{"compound": "Sc3SbAs2Se3Te6", "system": "sheet", "method": "HSEsol", "remark": "doubtful: it includes the strain energy of another functional's geometry", "E_mix (reference: ScSbSeTe2 and ScAsSeTe2 sheets of the same type) [meV atom⁻¹]": -4.336}